Calculated properties

Ac$_3$Pa$_2$N$_5$S$_2$ [No. 139] by r²SCAN shifted to the HSE06 gap => refractive index at 589 nm (E ⊥ c) 2.77, refractive index n in the crystallographic c direction at λ = 589 nm 2.70
MnAsO$_4$ [No. 30] by r²SCAN+U shifted to the HSE06 gap => refractive index in the long-wavelength limit 2.23, electronic dielectric constant 4.96, n at 589 nm 2.40, optical anisotropy Δn in the long-wavelength limit 0.090, birefringence at 589 nm 0.174, energy at which direct absorption first reaches 1 per micrometre 2.37 eV
GeSb2Se4 [R3m] by r²SCAN+rVV10 => formation energy per atom -0.23 eV per atom
CsTaH$_2$Cl$_8$ [No. 2] by r²SCAN with spin–orbit coupling => electronic band gap at the r2SCAN+SOC level 3.04 eV
MnFe$_3$V$_2$(PO$_4$)$_6$ [No. 1] by r²SCAN+U => B/G 3.22, longitudinal elastic wave velocity (v$_l$) 7.89 km/s, shear wave velocity 3.70 km/s, average speed of sound 4.16 km/s, Debye temperature θ$_D$ 544 K, minimum phonon thermal conductivity 1.6 W/(m·K)
ErOs2 [P63/mmc] by r2SCAN (remark: metallic, and in good metals electrons carry most of the heat) => B/G 4.68, longitudinal elastic wave velocity (v$_l$) 4.16 km/s, shear wave velocity 1.70 km/s, average speed of sound 1.92 km/s, Debye temperature θ$_D$ 220 K, minimum phonon thermal conductivity 0.62 W/(m·K)
Sc$_2$Pt$_3$Sn [No. 164] by r2SCAN => occupation n_3d per Sc atom 1.8, scandium 3d band centre (filled states only, Fermi level at zero) -3.05 eV, occupation n_5d per Pt atom 9.1, platinum 5d band centre (filled states only, Fermi level at zero) -3.60 eV, occupation n_5s per Sn atom 1.4, tin 5s band centre (filled states only, Fermi level at zero) -8.25 eV
C$_2$H$_{10}$N$_2$S$_4$W [No. 19] by r²SCAN+rVV10 => tungsten electric field gradient (V$_{zz}$) 2.84 ×10²¹ V/m², W quadrupolar asymmetry parameter η$_Q$ 0.03
La$_2$PdCu$_3$P$_4$ [No. 115] by r2SCAN => PDOS(E$_F$) of lanthanum 5d orbitals per eV per atom of La 0.21, PDOS(E$_F$) of lanthanum 4f orbitals per eV per atom of La 0.096, PDOS(E$_F$) of palladium 4d orbitals per eV per atom of Pd 0.28, PDOS(E$_F$) of copper 3d orbitals per eV per atom of Cu 0.14, PDOS(E$_F$) of phosphorus 3p orbitals per eV per atom of P 0.36
Y$_3$AlTiS$_7$ [No. 173] by r2SCAN => B/G 1.73, longitudinal elastic wave velocity (v$_l$) 5.54 km/s, shear wave velocity 3.17 km/s, average speed of sound 3.52 km/s, Debye temperature θ$_D$ 381 K, minimum phonon thermal conductivity 0.87 W/(m·K)
orange HgI$_2$ [No. 141] by r²SCAN+rVV10 => shortest Hg–I bond length 2.81 Å
Fr$_4$HgSb$_2$ [No. 166] by r²SCAN+rVV10 shifted to the HSE06 gap => refractive index at 589 nm (E ⊥ c) 2.82, refractive index n in the crystallographic c direction at λ = 589 nm 4.20
RbGaSnTe3 [Cmcm] by r²SCAN+rVV10 => rubidium electric field gradient (V$_{zz}$) 0.39 ×10²¹ V/m², Rb quadrupolar asymmetry parameter η$_Q$ 0.95, magnitude of the Rb quadrupole coupling constant 1.26 MHz, highest ν$_{NQR}$(Rb) 0.721 MHz, gallium electric field gradient (V$_{zz}$) -5.28 ×10²¹ V/m², Ga quadrupolar asymmetry parameter η$_Q$ 0.43
Ca$_3$Au$_8$Sn [No. 160] by r2SCAN => ρ × λ (worst axis) 32.0 ×10⁻¹⁶ Ω m²
Be4AgSbO7 [P63mc] by r2SCAN => average partial charge on silver by Bader partitioning 0.70 e, average partial charge on beryllium by Bader partitioning 1.76 e, average partial charge on antimony by Bader partitioning 3.13 e, average partial charge on oxygen by Bader partitioning -1.55 e
Zr5Si2Se2 [Cmce] by r2SCAN => atomic volume 19.1 Å³ per atom
C15H12N4S [P-1] by r²SCAN+rVV10 => ⟨V$_{Bader}$⟩(C) 10.2 Å3, ⟨V$_{Bader}$⟩(H) 6.2 Å3, ⟨V$_{Bader}$⟩(N) 16.1 Å3, ⟨V$_{Bader}$⟩(S) 34.0 Å3
BaCa$_2$BiAs [No. 99] by r²SCAN+rVV10 => formation energy per atom -1.17 eV per atom
MgSc$_2$S$_4$ [No. 62] by r2SCAN => magnesium electric field gradient (V$_{zz}$) -0.93 ×10²¹ V/m², Mg quadrupolar asymmetry parameter η$_Q$ 0.60, magnitude of the Mg quadrupole coupling constant 4.48 MHz, highest ν$_{NQR}$(Mg) 1.27 MHz
NiMn2Te4 [Fd-3m] by r2SCAN => PDOS(E$_F$) of nickel 3d orbitals per eV per atom of Ni 1.24, PDOS(E$_F$) of manganese 3d orbitals per eV per atom of Mn 0.25, PDOS(E$_F$) of tellurium 5s orbitals per eV per atom of Te 0.022, PDOS(E$_F$) of tellurium 5p orbitals per eV per atom of Te 0.52
ZrPd$_3$Au$_3$ [No. 176] by r2SCAN => unscreened Drude plasma energy 2.78 eV, minimum unscreened plasma energy over polarizations 2.33 eV, localised surface plasmon Q factor (−ε$_1$/ε$_2$) for 633 nm light 0.10, solar absorptance at zero transmittance 40 %, visible light transmittance of a 10 nm film 21 %, width of the hyperbolic region 0.00 eV
Ti$_4$SnC$_3$ [No. 194] by r2SCAN => ρ × λ (worst axis) 21.3 ×10⁻¹⁶ Ω m²
Mg$_5$AgIn$_2$ [No. 44] by r2SCAN => shortest Mg–Ag bond length 2.87 Å, d$_{NN}$(In–In) 2.99 Å
CeSc$_2$WO$_8$ [No. 65] by r²SCAN shifted to the HSE06 gap => index of refraction for a-polarized light (589 nm) 2.32, refractive index for 589 nm light polarised parallel to the b-axis 2.10, refractive index n in the crystallographic c direction at λ = 589 nm 2.28